{"compound": "C", "space_group": "Fd-3m", "system": "under uniaxial tension along [111], all other stress components relaxed", "method": "r2SCAN", "spacing of the C-C neighbours stretched most by the load at 0% strain in tension [angstrom]": 1.541, "spacing of the C-C neighbours stretched most by the load at 1% strain in tension [angstrom]": 1.556, "spacing of the C-C neighbours stretched most by the load at 2.5% strain in tension [angstrom]": 1.579, "spacing of the C-C neighbours stretched most by the load at 5% strain in tension [angstrom]": 1.622, "spacing of the C-C neighbours stretched most by the load at 7.5% strain in tension [angstrom]": 1.671, "spacing of the C-C neighbours stretched most by the load at 10% strain in tension [angstrom]": 1.725}